Calculated properties

According to rVV10, Zr5SSe9 (P3m1) has a bulk modulus of 36 GPa.
According to PET-OMAD-S (machine-learned potential), Sr2SnO4 (P42/ncm, #138) has a volume of 14.8 Å³/atom.
At the LDA level, MnFePtNi (Pmmm, #47) shows a calculated band gap of 0.00 eV.
At the HSE06 level, K3Rb3H4Cl2 (C2, #5) (remark: doubtful) shows a hole mass (harmonic mean over directions) of 2.549 m_e.